[DFT-r2SCAN] dangling bond on a Si atom back-bonded to two Si atoms and one Ge atom near the interface of nitrided SiO2 with Si0.75Ge0.25(110) pseudomorphically strained to Si, 0.7 angstroms inside the Si0.75Ge0.25 from interface 1 (remark: one site in one model; the same calculation in HSE06 failed its lab check on Si and SiC): E(0/-1) − EV, with EV of Si0.75Ge0.25 = 0.45 eV